compound  space group  theory  V/N [Å^3/atom]
SmTe2 (samarium ditelluride)  I4/mmm, tetragonal  PBE  30.5
Pb2NiIrO6  R3m  PBE  12.8